Simulation summary

Calculations on tetragonal Al4 Ba1 in I4/mmm with PBEsol yield a density of electronic states g(E) within roughly 0.4 eV on either side of the Fermi level of 0.289 states/eV per atom.

With PBE, we obtain for VCrMo2N4 in P-3m1 (2 + 2 superlattice) (remark: doubtful) a density of electronic states g(E) within roughly 0.4 eV on either side of the Fermi level of 0.585 states/eV per atom.

With PBE, we obtain for SnPb in P4/mmm (3 + 3 superlattice) (remark: doubtful) a density of electronic states g(E) within roughly 0.4 eV on either side of the Fermi level of 0.534 states/eV per atom.

With PBEsol, we obtain for orthorhombic C2 La1 Ni1 in Amm2 a density of electronic states g(E) within roughly 0.4 eV on either side of the Fermi level of 0.449 states/eV per atom.

Calculations on rhombohedral C1 Hf1 N1 Nb1 in R3m (2 + 2 superlattice) with r2SCAN yield a density of electronic states g(E) within roughly 0.4 eV on either side of the Fermi level of 0.305 states/eV per atom.

With PBE, we obtain for orthorhombic B1 C1 Ni2 in Pmma (1 + 1 superlattice) a density of electronic states g(E) within roughly 0.4 eV on either side of the Fermi level of 0.436 states/eV per atom.

Calculations on tetragonal Ge1 Mo1 Si1 in I4mm with LDA yield a density of electronic states g(E) within roughly 0.4 eV on either side of the Fermi level of 0.203 states/eV per atom.

With SCAN, we obtain for monoclinic C2 Ta1 Ti1 V1 W1 in Pm (1 + 1 superlattice) a density of electronic states g(E) within roughly 0.4 eV on either side of the Fermi level of 0.394 states/eV per atom.